r2SCAN+rVV10 gives C₈H₂ClIN₂S₂Se₂ (#7) a mean Bader basin volume V_Bader of C of 9.7 Å³, a mean Bader basin volume V_Bader of H of 6.5 Å³, a mean Bader basin volume V_Bader of N of 16.3 Å³, a mean Bader basin volume V_Bader of Se of 27.9 Å³, a mean Bader basin volume V_Bader of S of 23.9 Å³ and a mean Bader basin volume V_Bader of I of 39.5 Å³.